| Compound | Symmetry | Functional | Volume [Å³ per atom] |
|---|---|---|---|
| tetragonal Cd1 K1 Rb1 Te2 | I-4m2 | r2SCAN+D4 | 38.9 |